Within r2SCAN, MgY₂O (R3̄m, rhombohedral) is found to have an enthalpy of formation of -1.5 eV per atom.
CsHPO₃F (P1̄, triclinic) was studied in r2SCAN, where its enthalpy of formation equals -2.3 eV per atom.
Within r2SCAN, TiLi₂N₂ (P3̄m1, trigonal) is found to have an enthalpy of formation of -1.2 eV per atom.
Within r2SCAN+rVV10, Rb₂AsS₃ (C2/m, monoclinic) is found to have an enthalpy of formation of -0.9 eV per atom.
Na2HgSe2 (I4/mmm) was studied in r2SCAN, where its enthalpy of formation equals -0.9 eV per atom.
Sn₆V₆Y (P6/mmm, hexagonal) was studied in PBEsol, where its enthalpy of formation equals -0.3 eV per atom.
Within r2SCAN, cuspidine-type Ga₂Gd₄O₉ is found to have an enthalpy of formation of -3.2 eV per atom.
MgInF5 (C2/c) was studied in r2SCAN+rVV10, where its enthalpy of formation equals -3.1 eV per atom.
Within r2SCAN, Pd₃RaP₂ (C2/m, monoclinic) is found to have an enthalpy of formation of -0.7 eV per atom.
hexagonal InGdO₃ was studied in HSE06, where its enthalpy of formation equals -2.6 eV per atom.
beta-NaFeO2-type MgSiN₂ was studied in r2SCAN+rVV10, where its enthalpy of formation equals -1.4 eV per atom.
Within r2SCAN, FeRh4Ga5 (P4/mmm) is found to have an enthalpy of formation of -0.6 eV per atom.